Calculations on Co₂Ni₂GeSi (P4/mmm) with PBEsol yield a computed bandgap energy of 0.00 eV.
Calculations on lanthanum aluminum fluoride (LaAlF₆) (Fm3̄m) (-1% uniaxial strain parallel to [110]) with EV93 yield a computed bandgap energy of 6.32 eV.
Calculations on intermetallic BaMnAlIn₂ (P4/mmm) with PBEsol yield an elastic modulus C33 of 155.5 GPa, an elastic modulus C44 of 24.49 GPa, a Poisson's ratio (Voigt–Reuss–Hill average) of 0.259, an aggregate compressional wave velocity VP of 4.339 km s⁻¹, an aggregate shear-wave velocity VS of 2.475 km s⁻¹ and a Debye temperature ΘD from the average sound velocity of 283.3 K.
Calculations on intermetallic CrAg₂ (Cmcm) (at the lattice parameters of CrPt₂) with SOGGA yield a net magnetization of 1.29 μ_B/atom.
With PBEsol, we obtain for Al₂Ga₂NAs₃ (P3m1) a cell volume per atom of 19.8 Å3/atom.
Calculations on Li2CoCrO4 (C2/m) with PET-OMat-S (machine-learned potential) yield a cell volume per atom of 8.7 Å3/atom.
With rVV10, we obtain for Ta2MoS5Se (Cm) a formation energy per atom of -1.02 eV/atom.
With PBEsol, we obtain for intermetallic MnFe₃PtCo (Pmm2) (remark: doubtful) a density of states within about 0.2 eV of the Fermi energy of 0.988 states/eV per atom, a spin polarisation near the Fermi level of -7.43 %, a maximum atom-resolved spin moment of 2.463 μB, a magnetocrystalline anisotropy K per atom (K > 0 for an easy axis) of -0.042 meV atom⁻¹, a magnetocrystalline anisotropy energy density (positive for an easy axis) of -0.581 MJ/m³ and an orbital contribution to the magnetic moment of the most magnetic element of 0.054 μB.